{"formula": "amorphous InGaZnO₄ cooled from the melt at 3 K/ps", "case": "Ga atom (bonded to 5 O; 2.91 Å from the defect) at interstitial H (charge +1; as a hydroxyl; nearest metals Zn at 2.4 Å, Zn at 2.5 Å, In at 2.6 Å, Ga at 2.9 Å and In at 3.0 Å)", "xc": "LAK on r2SCAN geometries", "remark": "such values missed their lab check; a learned potential made the glass; includes a lasting rearrangement of the glass", "quadrupole coupling C_Q of ⁷¹Ga [MHz]": -21.8}